DFT results

Within WC, NbMoIr6 (P-6m2) is found to have a calculated band gap of 0.00 eV.
Within HSE06, In3B2SbAs4 (Imm2) (uniaxially strained by -3.6% along [100]) is found to have a calculated band gap of 0.00 eV.